Computed values

According to GGA-PBEsol, ZrIrSi in P21/m has an average volume per atom of 15.8 Å^3/atom.
According to r²SCAN, TaNi4Al5 in P4/mmm ((001) biaxial strain, ε = +1.5%) has an average volume per atom of 12.8 Å^3/atom.